DFT results

Formula	Symmetry	System	Method	Result
HfMn2P2 (100)	I4/mmm, no. 139	3.8 Å film	HSE	density of states within about 0.2 eV of the Fermi level 0.469 states/eV per atom; spin polarisation near the Fermi level -38.11 %; largest spin moment on one atom 4.018 μB
Ag2ZnF5	Cmcm	(001) surface, 10.6 Å film	SOGGA	density of states within about 0.2 eV of the Fermi level 0.658 states/eV per atom